LuGa₂Al₄P₇ (Imm2, #44), external pressure of 1 GPa by PBEsol → computed lowest direct bandgap 1.142 eV
Ga<sub>2</sub>Ru<sub>3</sub>Ta<sub>3</sub> (R3m) by HSE06 → computed electronic band gap 0.00 eV
Al<sub>2</sub>Ga<sub>3</sub>P<sub>4</sub>Sb (R3m), -1.5% biaxial strain parallel to (11-20) by r2SCAN → strong-absorption onset (α = 10 μm⁻¹) 2.667 eV, reflectivity at 589 nm 31.43 %, index of refraction n for 589 nm light 3.550, extinction coefficient at 589 nm 0.072, index of refraction n for 193 nm light 1.522, extinction coefficient at 193 nm 2.811
S<sub>4</sub>Sc<sub>3</sub> (C2/m), -2.25% biaxial strain in (010), no Poisson relaxation by AM05 → computed electronic band gap 0.00 eV
AlNbO<sub>6</sub>Sn<sub>2</sub> (Amm2) by PBEsol → formation enthalpy -2.22 eV atom⁻¹
Cd<sub>4</sub>HgSSe<sub>4</sub> (R3m) by PET-MAD-S 1.6 (machine-learned potential) → bulk modulus B 50 GPa
H<sub>5</sub>InNa<sub>2</sub> (P4/mmm) by PET-OMAD-S (machine-learned potential) (remark: doubtful: the cell is unstable against strain in DFT) → elastic stiffness c11 34.83 GPa, elastic stiffness c12 1.02 GPa, elastic stiffness c13 7.12 GPa, elastic stiffness c33 73.94 GPa, elastic stiffness c44 -10.56 GPa
AlV<sub>2</sub> (Fmmm) by LDA (remark: doubtful: it includes the strain energy of another functional's geometry) → total energy with respect to the I4/mmm structure 47.11 meV atom⁻¹
BrI<sub>2</sub>Na<sub>3</sub> (Imm2) by PBEsol → cell volume per atom 40.7 Å³/atom
CrO<sub>8</sub>RbTe<sub>2</sub> (P-3) by PBEsol+DMFT → long-time d-shell moment in the paramagnet (maximum over sites) 2.897 Bohr magnetons, largest instantaneous d-shell moment m<sub>inst</sub> 3.048 Bohr magnetons
S<sub>2</sub>Se<sub>2</sub>TiV (P-6m2) by HSE06 (remark: doubtful: it includes the strain energy of another functional's geometry) → formation enthalpy -1.03 eV atom⁻¹
CoPt2Ni9 (P4/mmm), -1.6% uniaxial strain along [100] by r2SCAN → magnetic moment 0.79 μB per atom
cadmium titanium oxide (Pmc2<sub>1</sub>) by MACE-MPA-0 (machine-learned potential) → formation enthalpy -2.38 eV atom⁻¹; vs expt.: CdTiO3 (phase not stated): formation enthalpy = -1231.8 kJ/mol (298 K)
CuPt (C2), -3.6% biaxial strain in (100), no Poisson relaxation by EAM (force field) → strain energy 48.64 meV atom⁻¹, average in-plane normal stress (+ tensile, − compressive) -18.44 GPa
AgInSn (C2/m), +1% uniaxial strain along [001] by HSE06 (remark: doubtful: it relaxed to a cell whose proportions differ from the given one's by over 8%) → density of states N(E) averaged over approximately E<sub>F</sub> ± 0.2 eV 0.407 states/eV per atom, strain energy 0.333 meV atom⁻¹, σ<sub>uniaxial</sub> (tensile > 0) 0.272 GPa
As<sub>3</sub>Ga<sub>3</sub>InSb (P3m1), same cell size and shape as InGa<sub>3</sub>P<sub>3</sub>Sb by PBEsol → G<sub>Hill</sub> 31.47 GPa, Young's modulus E in the Hill approximation 84.18 GPa, elastic stiffness c11 130.2 GPa, elastic stiffness c12 70.59 GPa, elastic stiffness c13 53.04 GPa, elastic stiffness c33 163.0 GPa
Al<sub>2</sub>Co<sub>2</sub>CuHfIr<sub>2</sub> (P-4m2) by r2SCAN → density of states N(E) averaged over approximately E<sub>F</sub> ± 0.2 eV 0.333 states/eV per atom
BaH<sub>5</sub>RhSr (Imm2), under uniaxial strain of -1.2% in the [100] direction by PBEsol → cell volume per atom 14.5 Å³/atom
Br<sub>3</sub>HgRb (Pm-3m) by PET-OMAD-S (machine-learned potential) → isotropic aggregate V<sub>P</sub> 2.748 km/s, S-wave velocity of the polycrystalline material 1.317 km/s, Debye temperature from elastic constants 136.8 K
rubidium germanium chloride (R-3) by PET-OMat-S (machine-learned potential) → elastic stiffness c44 2.66 GPa, ν (Hill average) 0.358
C<sub>18</sub>H<sub>12</sub>AgS<sub>12</sub> (P-1) by optB88-vdW (remark: doubtful: it includes the strain energy of another functional's geometry) → formation enthalpy 0.03 eV atom⁻¹
AuCuPtSc (Pmmm), +1.5% biaxial strain parallel to (001) by PBEsol → density of states N(E) averaged over approximately E<sub>F</sub> ± 0.2 eV 0.574 states/eV per atom, Fermi-surface average of v<sub>F</sub> 4.255 10⁵ m/s, strain energy 2.626 meV atom⁻¹, average in-plane normal stress (+ tensile, − compressive) 2.405 GPa
Co<sub>3</sub>Mo<sub>3</sub>Pt<sub>2</sub> (Pmm2) by EAM (force field) → cell volume per atom 14.4 Å³/atom
Li3PSe4 (Pmn21) by r2SCAN → density 3.291 g/cm³, average nearest-neighbor distance 2.327 Å, a 8.185 Å, b lattice parameter 6.921 Å, c 6.550 Å, average distance from the Li site to its 4 nearest neighbors 2.571 Å